Within r2SCAN+rVV10, the etch step (*Si)2(*SiH)SiI + HI(g) → (*Si)2SiI2 + *SiH2 (HI breaking the Si-Si dimer bond) on Si(100)-(2×1):H with one H per dimer atom (A$_{cell}$ = 1.18 nm²) is found to have a d(Si–I) of the new bond in the product of 2.47 Å and a d(Si–H) of the new bond in the product of 1.48 Å.
Within rev-vdW-DF2 with spin-orbit coupling, a stack of α-In2Se3 (fourfold side down), α-In2Se3 (fourfold side up) and α-In2Se3 (fourfold side down) (bottom to top) in AbBcA CbAaC BcCaB stacking (sites lettered from the bottom, anions in capitals) (remark: not checked against measurements) is found to have an electrostatic potential offset of layer 2 relative to layer 1 (averaged over each layer's atoms, layers labelled from the bottom) of -28.4 mV and an electrostatic potential offset of layer 3 relative to layer 2 (averaged over each layer's atoms, layers labelled from the bottom) of -6.2 mV.
The etch step (*Ge)SiHF2 + H2O(g) → *GeH + SiHF2(OH)(g) (H2O breaking the last Si-Ge back bond) on Ge(111) surface with each topmost Ge atom bonded to one H atom (A$_{cell}$ = 1.25 nm²) was studied in r2SCAN+rVV10 (remark: this method missed its lab check on barriers), where its activation energy from the adsorbed state equals 1.10 eV, its transition state energy E$_{TS}$ referenced to the free reactants equals 0.82 eV, its activation energy of the reverse reaction starting from the adsorbed products equals 1.90 eV and its largest forward energy span between any two states of the reaction profile, including desorption equals 1.10 eV.
A Zn atom (with a share of the trapped electrons; neighbours O at 1.99, 2.03 and 2.12 Å; nearest metal Ga at 2.46 Å; 4.63 Å from the defect) at interstitial H (charge -1; as a hydroxyl; nearest metals In at 2.6 Å, In at 2.6 Å, Ga at 2.7 Å, Ga at 2.8 Å and In at 2.8 Å) in a-InGaZnO$_4$ at a low density of 5.24 g/cm³ was studied in DFT (r2SCAN) (remark: a learned potential made the glass; metals trap two of the electrons, and in HSE06 such forms are almost never as stable as charge +1), where its defect-induced increase in the s-electron population of the atom's sphere equals 0.09.
Within rev-vdW-DF2, IrCl2 adsorbed on Si-terminated IrSi(011) (axes b < a < c) is found to have a minimum adsorbate–surface Ir–Si distance of 2.40 Å, a shortest Ir_ads–Ir_surf distance of 2.65 Å, a minimum adsorbate–surface Cl–Si distance of 2.25 Å and a longest Ir-Cl bond length in the adsorbate of 2.52 Å.
the isolated neutral Ti–Os diatomic system (lowest-energy state found, with respect to the isolated atoms) was studied in scalar-relativistic r2SCAN (remark: not checked against measurements), where its interaction potential at an internuclear distance of 0.7 Å equals 664.2 eV, its interaction potential at an internuclear distance of 0.8 Å equals 376.0 eV and its interaction potential at an internuclear distance of 0.9 Å equals 216.7 eV.
Within ωB97X-D3(BJ), the transition state of the gas-phase ligand exchange MoH2Cp2 + BCl3 → MoHCp2Cl + BHCl2 (on the singlet surface) is found to have a r_Mo–H (breaking bond) of 2.31 Å, a breaking-bond Mo-H MBO of 0.15, a r_B–Cl (breaking bond) of 1.90 Å, a breaking-bond B-Cl MBO of 0.91, a length of the developing molybdenum–chlorine bond of 3.05 Å and a Mayer bond order (MBO) of the Mo–Cl bond being formed of 0.28.
Within rev-vdW-DF2, CH3NH2 adsorbed on Sc/Si-terminated ScSi(010) (axes c < a < b) (remark: the program warned about an electronic state) is found to have an adsorption-induced change in zero-point energy of 0.06 eV, a Bader charge on the adsorbate (net) of -0.05 e, an adsorption-induced work function change at a coverage of one adsorbate per 1.16 nm² of -0.45 eV and a largest harmonic frequency of the adsorbed species of 3388 cm^-1.
the gas-phase reaction CH2I2 → CH2I + I was studied in PBE0-D3(BJ), where its reaction enthalpy for bond cleavage at 298 K equals 206.2 kJ mol⁻¹ and its ΔS of reaction at T = 298 K and p = 1 bar equals 137 J/(mol K).
The reaction O-H* + MoO2Cl2 → O-MoO2Cl* + HCl at a full inhibitor layer of trimethoxy(propyl)silane (bound by Si(nPr)(OMe)3 + H* → SiC5H13O2* + CH4O; 2.3 per nm²), less one molecule per cell, on hydroxylated m-ZrO$_2$($\bar{1}$11) slab carrying 4.5 bridging OH per nm² (in-plane cell area 1.33 nm²) was studied in HSE06-D3(BJ)//r2SCAN+rVV10 (remark: not checked against measurements), where its energy change of reaction from isolated reactants to adsorbed products equals -2.50 eV and its ΔE, separated reactants → separated products equals -2.01 eV.
Within r2SCAN+rVV10, vanadium substituting for Mo next to a vacancy of S in an isolated, free-standing 2H-MoS$_2$ monolayer (remark: a lower bound, as the guest's own compounds aren't counted; not checked against measurements) is found to have an energy of formation when neutral, molybdenum-rich, taking vanadium from its bcc crystal of 1.48 eV and an energy of formation when neutral, sulfur-rich, taking vanadium from its bcc crystal of 0.09 eV.
Within HISS, the niobium–vacancy complex (Nb$_{Hf}$–Va$_{O}$) in monoclinic HfO$_2$ (P2$_1$/c) (oxygen site having 4 hafnium neighbours, mean distance 2.20 Å, excess of spin-up over spin-down worth 2 μB at charge -1 and 1 μB at charge -2) (remark: such barriers missed their lab check, and real ones can be far lower) is found to have a classical activation energy for electron capture at charge -1, from the CC diagram of 0.07 eV and a non-radiative electron-capture barrier by Marcus theory, starting from charge state -1 of 0.08 eV.
Within DFT (r2SCAN), interstitial Rh in 4H-SiC (P63mc) (net spin 1 μB at charge 0 and 0 μB at charge -1) (remark: such energies were too low in their lab check) is found to have a vertical PL energy, conduction band electron captured by the defect at q = 0 of 0.72 eV, a vertical photoionization energy for electron emission from charge state -1 of 1.96 eV, a photon energy of vertical emission on hole capture at charge -1, if radiative of 0.65 eV and a vertical optical transition energy for hole ionization at q = 0 of 1.89 eV.
Within PBEsol on rescaled r2SCAN geometries, hydrogen in an interstitial position (H$_{i}$) in RuO$_2$ (ruthenium oxide) (P4$_2$/mnm) (H$_2$ partial pressure of 1 bar, provided no compound precipitates) (remark: not checked against measurements; run without spin, though r2SCAN would give the crystal moments) is found to have a log10 of the hydrogen solubility (atoms per host atom) at 100 °C of -2.5, a log10 of the hydrogen solubility (atoms per host atom) at 400 °C of -2.9 and a log10 of the hydrogen solubility (atoms per host atom) at 800 °C of -3.1.
gaseous Me2O (name: dimethyl ether) was studied in r2SCAN-D4//ωB97X-D3(BJ), where its AIE equals 9.46 eV.
Within PBE0-D3(BJ)//ωB97X-D3(BJ), the product complex of the gas-phase ligand exchange WO2Cl2 + AlH3 → WH(O)2Cl + AlH2Cl (singlet) (remark: not checked against measurements) is found to have an enthalpy minus the summed enthalpies of the isolated reactants, all at 298 K of -152.8 kJ mol⁻¹.